Computed values

Crystal & System & Theory & Remark & Proportion of carriers residing in layer 1 from the bottom for a total sheet electron density of 1×10¹³ cm⁻² & Proportion of carriers residing in layer 2 from the bottom for a total sheet electron density of 1×10¹³ cm⁻² & Proportion of carriers residing in layer 3 from the bottom for a total sheet electron density of 1×10¹³ cm⁻² & Proportion of carriers residing in layer 1 from the bottom for a total sheet electron density of 3×10¹³ cm⁻² & Proportion of carriers residing in layer 2 from the bottom for a total sheet electron density of 3×10¹³ cm⁻² & Proportion of carriers residing in layer 3 from the bottom for a total sheet electron density of 3×10¹³ cm⁻² \\
\hline
3-monolayer WS2 film with AbA–BcB–CaC stacking order & stacking written from the bottom layer up, anion sites capitalized, field-effect doping with two symmetric gates, 300 K electronic temperature, no relaxation upon doping & r²SCAN+rVV10 & not checked against measurements & 0.48 & 0.33 & 0.19 & 0.44 & 0.27 & 0.29 \\
3-layer stack of H-MoTe2 in AbA BcB CaC stacking & stacking written from the bottom layer up, anion sites capitalized, field-effect doping with two symmetric gates, 300 K electronic temperature, no relaxation upon doping & DFT (LDA) & not checked against measurements & 0.41 & 0.43 & 0.16 & 0.40 & 0.40 & 0.19 \\